First-principles data

Crystal  Symmetry  Theory  Remark  Formation energy referenced to the P-1 phases of Mg2CoAs2O8 and Cd2CoAs2O8 [meV atom⁻¹]
MgCdCoAs2O8  P1, No. 1  HSEsol  doubtful: it includes the strain energy of another functional's geometry  -3.505